DFT results

r²SCAN run on rhombohedral TaLi₇O₆ (R3, No. 146) finished: onset of strong absorption (10 per μm) = 5.267 eV, reflectance at 589 nm = 9.477 %, refractive index at 589 nm = 1.889, extinction coefficient at 589 nm = 0.000, refractive index at 193 nm = 1.814, extinction coefficient at 193 nm = 1.177
r²SCAN run on monoclinic W₆TaTi₂ (C2/m, No. 12) finished: calculated band gap = 0.00 eV